DFT (r2SCAN) gives germanium dangling bond with two Ge neighbors and one O neighbor, near the interface between Ge(001) and Al$_{2}$O$_{3}$ (0.3 Å into the Ge from interface 2, the lower (001) face of Ge against Al2O3, total charge 0, reaction: Ge• + NH3 → Ge-NH2 + H) (remark: one path at one site in one model; the bonds that change differ from those named; the released atom ends up bonded, not free; only H's modes are counted, with one too many at the saddle; not checked against measurements) a change in forward barrier height due to zero-point energy, for hydrogen of -0.038 eV, a zero-point vibrational energy (ZPVE) correction to the forward barrier height, deuterium case of -0.027 eV, a ZPVE correction to the reverse reaction barrier with H of -0.003 eV, a zero-point contribution to the barrier of the back reaction with deuterium of -0.002 eV, a ZPE correction to ΔE$_{rxn}$ with ordinary hydrogen (protium) of -0.035 eV and a ZPE correction to the reaction energy (D) of -0.025 eV.